Computed values

Crystal & Symmetry & Functional & Shear modulus (VRH average) [GPa] & VRH-averaged elastic modulus E [GPa] & Elastic tensor component C$_{11}$ [GPa] & Elastic tensor component C$_{12}$ [GPa] & Elastic tensor component C$_{13}$ [GPa] \\
\hline
HgZnTe$_{2}$ & R3m & r2SCAN meta-GGA & 18.07 & 47.69 & 70.53 & 30.74 & 28.42 \\